Calculated properties

Calculations on the product complex of the gas-phase protolysis Sc(N(CH3)2)3 + CH3OH → Sc(N(CH3)2)2(CH3O) + HN(CH3)2 (singlet) with r2SCAN-D4//ωB97X-D3(BJ) (remark: not checked against measurements) yield a H_rel (298 K, separated reactants as zero) of -201.6 kJ/mol.

Calculations on gaseous SiF3(O2CH) (name: trifluoro(formato)silane) with G0W0@ωB97X-D3(BJ)//ωB97X-D3(BJ) yield an IE of occupied level 7, numbered from the top with degenerate levels merged of 17.3 eV, an IE of occupied level 8, numbered from the top with degenerate levels merged of 17.9 eV, an IE of occupied level 9, numbered from the top with degenerate levels merged of 18.8 eV and an IE of occupied level 10, numbered from the top with degenerate levels merged of 19.3 eV.

Calculations on the reaction N-H* + SiHCl3 → N-SiHCl2* + HCl (first ligand exchange) on β-Si3N4(0001) with 6.0 NH2 and 6.0 NH per nm² (1.50 nm² cell) with rev-vdW-DF2//r2SCAN+rVV10 (remark: not checked against measurements) yield an adsorption energy before reaction (negative if bound) of -0.51 eV.

With transition-state theory on PBEsol with r2SCAN+rVV10's prefactor, we obtain for an individual hydrogen adatom on the surface of monolayer 1T-HfSe2 (remark: the same calculation in r2SCAN+rVV10 missed its lab check on barriers; only a scale, as the barrier is under 3 kT) a Γ_hop per path in the easiest direction at 400 °C of 1.8e+12 s⁻¹.

With PBEsol on HSE06 geometries, we obtain for N on O's site next to Ta on Zr's site in monoclinic ZrO2 (space group P21/c) (charge -1, spin 1/2, on the O site with 4 Zr at a mean 2.21 Å, about C1 symmetry, nucleus: Zr with 6 O at 2.08 to 2.29 Å and 1 N at 2.12 Å, 3.93 Å from the atom with the most spin) (remark: hardly checked against measurements for such a metal; the isotropic part is numerically unsure by about 3 MHz; the isotropic part lacks core polarization) an isotropic hyperfine parameter a for zirconium-91 of -0.41 MHz.

Calculations on a Zn atom (with a share of the trapped electrons; neighbours O at 1.85 and 2.36 Å; nearest metal Ga at 2.39 Å; 1.89 Å from the defect) at an O vacancy (charge 0; the missing O was bonded to 2 Ga and 1 Zn; nearest metals Ga at 1.7 Å, Zn at 1.9 Å, Ga at 2.9 Å, Ga at 3.0 Å and Ga at 3.6 Å) in amorphous ternary oxide containing gallium and zinc in a mole ratio of 1 to 1 with r²SCAN (remark: such values missed their lab check; a learned potential made the glass; includes a lasting rearrangement of the glass) yield a ⁶⁷Zn NMR quadrupolar coupling parameter C_Q of -53.4 MHz and a quadrupolar asymmetry parameter η_Q of 0.36.

Calculations on an O atom (bonded to 2 In and 2 Zn; 3.59 Å from the defect) at an O vacancy with one H 4.6 Å away (charge +1; as H on metal; the missing O was bonded to 1 In and 3 Zn; the metals nearest to the vacant site are Zn at 1.9 Å, Zn at 2.3 Å, In at 2.6 Å, Zn at 2.9 Å and Ga at 3.2 Å) in melt-quenched amorphous InGaZnO4 (quench rate 270 K/ps) with r²SCAN (remark: such values missed their lab check; a learned potential made the glass; includes a lasting rearrangement of the glass) yield a ¹⁷O QCC (C_Q) of -1.95 MHz and a quadrupolar asymmetry parameter η_Q of 0.39.

With ωB97M-V//r2SCAN+rVV10, we obtain for the reaction Sr* + 2 F* + 2 pyridine(g) → Sr vacancy + SrF2(py)2(g) (py = pyridine) at a top Sr atom (originally bonded to 7 F) on SrF2(111) (1.29 nm² cell) (remark: not checked against measurements) an overall reaction energy, normalised to the number of atoms removed of 5.03 eV.

With HSE06-D3(BJ)//r2SCAN+rVV10, we obtain for the etch step (*Si)Si(OH)3 + H2O2(g) → *Si(OH) + Si(OH)4(g) (H2O2 breaking the last Si-Si back bond; once the site has reacted with 2 H2O) on Si(110) with a monolayer of H (one on each outermost Si atom) (1.25 nm² cell) (remark: r2SCAN+rVV10 missed its lab check on barriers; a lower path may exist; may include the relief of strain in an etched pit) an activation energy of the reverse reaction starting from the adsorbed products of 7.79 eV.

With HSE, we obtain for F on O's site next to Zr on Hf's site in HfO2 (space group Pca21) (in its lowest form at each charge) (remark: the supercell may bias an open shell's anisotropy; not checked against measurements) a lowest principal value of the force dipole tensor at defect charge q = 0 (positive when it dilates the crystal) of 1.3 eV, a second-largest principal component of the elastic dipole tensor for charge state 0 (positive if the defect expands the lattice) of 4.3 eV and a highest principal component of the elastic dipole tensor, P_max (charge state 0, positive for expansion of the host) of 9.0 eV.

With ωB97M-V//ωB97X-D3(BJ), we obtain for gaseous LaCl(OtBu) (name: (tert-butoxo)chlorolanthanum) (remark: not checked against measurements) an adiabatic ionisation energy of 5.13 eV.

With HSE, we obtain for an Ar interstitial defect in hawleyite (CdS) (remark: a lower state may be missing; this method missed its lab check) an only stable charge state q of 0.00 e.

Calculations on the reaction Al(C2H5)3Cl* + ZrCpCl2* → Zr(C2H5)CpCl2* + Al(C2H5)2Cl* on Al-terminated D023-ZrAl3(110) with harmonic transition-state theory on rev-vdW-DF2 (remark: this method missed its lab check on barriers; a bond is so stretched that an adsorbate may be little more than its pieces; further bonds break past the saddle) yield a log₁₀(k_−1/s⁻¹), reverse step, per site with θ = 1 for each reacting adsorbate, T = 300 °C of -0.5.

With LAK on r2SCAN geometries, we obtain for a Zn atom (bonded to 3 O; to 4 O without the defect; 2.77 Å from the defect) at an O vacancy holding one H (charge +1; as H on metal; the missing O was bonded to 5 Zn; nearest metals Zn at 2.1 Å, Zn at 2.1 Å, Zn at 2.4 Å, Zn at 2.4 Å and Zn at 2.8 Å) in amorphous ternary oxide containing gallium and zinc in a mole ratio of 1 to 5 (remark: such values missed their lab check; a learned potential made the glass) a ⁶⁷Zn NMR quadrupolar coupling parameter C_Q of 52.2 MHz.

With ωB97M-V/SMD//B3LYP-D4, we obtain for the aqueous-phase attack of the HF2⁻ ion that cleaves the Si–N bond of Si(NH2)3-NH2 (a cluster representing silicon nitride) (6 further explicit waters, etchant at 1 mol/L, associative path) (remark: this method missed its lab check) an electronic complexation energy (reactant complex minus separated reactants) of -63.5 kJ/mol, a relative electronic energy of TS1 (Si–F bond forming, separated reactants = 0) of -49.9 kJ/mol, an electronic energy change on forming the intermediate adduct from the isolated reactants of -107.7 kJ/mol, an electronic energy ΔE of the second TS (rupture of the Si–N bond) measured from the separated reactants of -66.1 kJ/mol and a product complex (PC) electronic energy relative to infinitely separated reactants of -111.5 kJ/mol.

Calculations on C on Si's site near the interface of nitrided SiO2 on 4H-SiC(11-20) (2.3 Å into the 4H-SiC from interface 1, at a site bonded to 3 C + 1 N) with TASK (remark: one site in one model; shallow levels aren't counted) yield a stable charge state in the p-type limit (E_F at the top of the 4H-SiC valence band) of 0.00 e and a q at E_F = E_CBM (4H-SiC) of -1 e.

Calculations on the prereaction complex for the ligand exchange MoO2Cl2(g) + In(CH3)3(g) → MoO2(CH3)Cl(g) + In(CH3)2Cl(g) (singlet) with PW6B95-D3(BJ)//ωB97X-D3(BJ) (remark: not checked against measurements) yield a H_rel (298 K, separated reactants as zero) of -26.0 kJ/mol.

Calculations on a Si dangling bond back-bonded to three O atoms near the SiO2/Si(110) interface (4.3 Å into the amorphous SiO2 from interface 2, total charge 0, reaction: Si• + NH3 → Si-NH2 + H) with r²SCAN (remark: one path at one site in one model; the bonds that change differ from those named; only H's modes are counted; not checked against measurements) yield a zero-point vibrational energy (ZPVE) correction to the forward barrier height, with H of -0.261 eV, a ΔZPE of the forward barrier for D of -0.185 eV, a zero-point energy correction to the reverse barrier for hydrogen of 0.025 eV, a change in reverse barrier height due to zero-point energy, D case of 0.017 eV, a zero-point energy correction to the reaction energy, with hydrogen of -0.286 eV and a zero-point vibrational energy (ZPVE) correction to the energy of reaction, deuterium case of -0.202 eV.

Calculations on Ce(C4H4O5)(H2O)6⁺ (aq) (tricapped trigonal prismatic, doublet, ligand bound by 1 alcohol OH and 2 carboxyl O, protonated at coordinated alcohol O; ligand, in any protonation state: L-malate) with ωB97M-V/SMD//B3LYP-D4 with no outer waters yield a HOMO energy of -8.804 eV, a lowest unoccupied MO energy (orbital may be spatially diffuse) of 0.334 eV, a continuum solvation energy of -547.4 kJ/mol and a total dipole moment (COM origin) of 26.50 D.

Calculations on a Zr atom (bonded to 7 O at 2.08 to 2.23 Å; 2.2 Å from the defect's centre; 4.0 Å into the amorphous ZrO2 from the interface) at an O vacancy (charge +2; 4.1 Å into the amorphous ZrO2 from the interface) in a stack of bilayer of a-ZrO2 on top of a-Al2O3 with r2SCAN ΔSCF on HSE06 geometries (remark: atoms' shifts narrowly missed their lab check; one small model of the interface; includes a wider rearrangement of the stack) yield an E_B(Zr 3d, with defect) − E_B(Zr 3d, same atom without defect) of 0.49 eV.

With r2SCAN with a full core hole, we obtain for an O atom (neighbours Ga at 1.91 Å (which has 4 O), Zn at 2.08 Å (4 O), In at 2.25 Å (5 O), In at 2.31 Å (5 O); 2.26 Å from the defect) at an O vacancy (charge +2; the missing O was bonded to 1 In and 2 Ga; nearest metals In at 2.2 Å, Ga at 2.2 Å, Ga at 2.3 Å, In at 3.4 Å and Zn at 3.4 Å) in amorphous In-Ga-Zn-O (In:Ga:Zn = 2:3:1) (1 eV broadening, energy scale calibrated to ZnO's measured peak) (remark: not checked against measurements; a learned potential made the glass) an O K-edge absorption cross section at the 1st of 2 peaks of 1.00 Mb and an O K-edge XAS peak cross-section (peak 2 of 2) of 0.78 Mb.

With r2SCAN on r2SCAN+rVV10 geometries, we obtain for a C atom (bonded to 2 H, C and Zn, and to Al of the surface; C-C 1.55 Å, C-Zn 1.98 Å, C-surface Al 2.27 Å) of intact adsorbed ZnEt2 on AlN(0001) with 75% F coverage relative to the top-layer Al sites (coverage 1.00 per nm²) (remark: the slab has an unscreened polarization field; at best metastable, as a reacted form is lower; a bond of the surface opens) a ground-state Bader charge of C of -0.70 e, a q_Bader(C) with the core hole (hole charge included) of -1.34 e and a Bader electrons gained by the adsorbate upon core-hole creation (overestimates the charge transfer) of 0.21.

Calculations on an additional Br atom in a-Ti42Si8N50 (mean over cells) with r²SCAN (remark: not checked against measurements; an unconverged hop may be higher; leaves out a cell with no converged saddle; a learned potential made the glass) yield a zero-point energy correction to the activation energy for permeation, Br2(g) reference of 0.02 eV.

With r2SCAN+rVV10, we obtain for one Ne atom on free-standing monolayer 1H-MoS2 with two neighbouring S vacancies in the upper face (remark: r2SCAN+rVV10 missed its lab check on the few such cases measured) a physisorption energy on the upper side, negative if bound of -0.083 eV.